{"compound": "BaSrPd2Rh4In8", "space_group": "P2/m", "method": "PBEsol", "N(E) within ~0.4 eV of EF [states/eV per atom]": 0.509, "G_Hill [GPa]": 30.61, "Hill-averaged Young's modulus [GPa]": 80.33, "VRH Poisson's ratio": 0.312, "polycrystalline longitudinal sound velocity [km/s]": 3.642, "S-wave velocity of the polycrystalline material [km/s]": 1.904}
{"compound": "La2LuNi9", "space_group": "R-3m", "method": "SOGGA", "N(E) within ~0.4 eV of EF [states/eV per atom]": 1.012}